Formula & Space group & Method & Remark & ΔEf [eV per atom] \\
\hline
ordered Mg0.5Zn0.5Ag2SiS4 & Amm2 & PET-MAD-S 1.6 (machine-learned potential) & - & -0.7 \\
DyNiIn2 & Cmcm & MACE-MPA-0 (machine-learned potential) & - & -0.4 \\
SrLa4Ag5 & P4/mmm & AM05 & doubtful: it includes the strain energy of another functional's geometry & -0.2 \\
Mg2Au2Ag3 & C2/m & MACE-MPA-0 (machine-learned potential) & - & -0.3 \\
Sr3In4Ge2 & C2/m & PBEsol & - & -0.5 \\
Sn3SiGe2N8 & Cm & HSE06 & doubtful: two programs disagree under PBEsol & 0.1 \\
CSi3 & Pmmn & WC & doubtful: it includes the strain energy of another functional's geometry & 0.1 \\
La4AlSbSeS & P-1 & r²SCAN & - & -1.6 \\
CaMg5ZnCu & Imm2 & PBEsol & - & -0.1 \\
ordered Cs0.5Rb0.25K0.25CdP & C2/m & r²SCAN & - & -0.5 \\
ordered V2Ge0.5Si0.5N & P-6m2 & LDA & doubtful: it includes the strain energy of another functional's geometry & -1.0 \\
In2GeS & I-42d & SCAN & doubtful: it includes the strain energy of another functional's geometry & -0.3 \\